Simulation summary

Formula	Symmetry	Method	Formation energy [eV/atom]
trigonal Ag<sub>2</sub>IrF<sub>6</sub>	P-31m, No. 162	DFT (r2SCAN)	-1.48